Simulation summary

Crystal & Symmetry & Functional & Remark & Energy of mixing from PbBiFeTiO6 and PbBiFeZrO6 in the Imm2 structure [meV/atom] \\
\hline
Pb2Bi2Fe2ZrTiO12 & #5 & r2SCAN & not the ground state; doubtful: the cell and its end members may not have kept one structure & -1.102 \\